{"compound": "Si substituting for Cu at the metastable form of the coincidence interface of Al-terminated θ-CuAl2(001) with N-terminated WC-type TaN(0001)", "system": "substituting on the most compressed Cu site, one solute atom per 1.08 nm², matched at 3:15 surface cells, rotated by 15°, TaN strained by 0.1% and -3.7%", "method": "r²SCAN", "remark": "not checked against measurements; an idealized interface, with no sites tried inside the TaN; the clean interface may be only metastable; a lower structure may exist", "energy of the segregated solute minus that of the solute on a substitutional site in bulk CuAl2 [eV]": -0.09}